| crystal | symmetry | method | shear modulus [GPa] | Young's modulus [GPa] | measured |
|---|---|---|---|---|---|
| Cs₃Ge | #5 | r2SCAN | 1 | 3 | - |
| MgSnO₂F₂ | #47 | r2SCAN | 71 | 183 | - |
| Ho3Zr2Al4 | P63/mcm | PBEsol | 36 | 94 | - |
| layered perovskite Sr2MoO4 | I4/mmm | r2SCAN | 76 | 193 | - |
| zincblende CdSe | - | r2SCAN | 15 | 42 | CdSe (F-43m): Young's modulus = 53 GPa (film, on GaSb (211)B substrate, nanoindentation); CdSe (P63mc): shear modulus = 15.3 GPa |
| Cs₃TaNb₂O₆F₆ | #7 | r2SCAN | 26 | 68 | - |
| Na₃CaB₆C₆ | #149 | r2SCAN | 83 | 206 | - |
| Y₄C₃ | #220 | r2SCAN | 28 | 76 | - |
| KTmSe₂ | #166 | r2SCAN+rVV10 | 29 | 72 | - |
| Ge₅P₁₂Se₅ | #6 | r2SCAN+rVV10 | 14 | 35 | - |
| ScVCrGa | #216 | r2SCAN | 44 | 113 | - |
| Ti₅Al₈B₂₆ | #191 | r2SCAN | 146 | 357 | - |
| Rh₃Sn₂Bi | #191 | r2SCAN | 75 | 190 | - |
| L10 FePd | - | r2SCAN | 73 | 193 | - |
| LaIrSi₃ | #107 | r2SCAN | 73 | 184 | - |
| SbAsTe₂Se | #156 | r2SCAN+rVV10 | 18 | 47 | - |